Computed values

formula, space group, method, formation energy per atom [eV/atom]
NaBaSnBiO₆, F4̄3m, MACE-MPA-0 (machine-learned potential), -1.74